Calculated properties

Tl2CuAgCl6 in I4/mmm, no. 139, Ge_Tl, site fraction 1/8 by DFT (r2SCAN) (remark: doubtful: the cell's symmetry or starting geometry may have kept it from a lower structure) -> substitution energy 1.83 eV
SnPb2Br6 in R-3m, no. 166, Ge_Sn, site fraction 1/4 by DD-r2SCANH -> calculated largest gap near EF 3.549 eV, calculated energy gap between occupied and unoccupied states 3.549 eV
AgHf in P4/nmm, no. 129, (001) surface plane, 13.1-Å-thick slab by DFT-PBEsol -> E_vac − EF 4.28 eV
CdMg3AsSe2I in P1, no. 1 by hybrid DFT (HSE06) -> mean bond length at the Mg site for 3-fold coordination 2.569 angstrom